Computed values

Task: estimate the r2SCAN meta-GGA result for the recoil ejection of SiH2 from the surface of H/Si(111) (initially one H atop each surface Si) with 1.7 × 10¹⁴ cm⁻² of added HCl (kick along the outward normal to the group SiH2 as a whole, which has 2 Si-Si bonds to the surface and whose Si lies 0.93 Å below the highest atom, 1.15 nm² cell at 0 K).
Answer: mean length of its Si-Si bonds to the surface (before the kick) 2.37 Å, mean Si-H bond length within the group (before the kick) 1.49 Å and total Bader charge of the group (before the kick) 0.15 e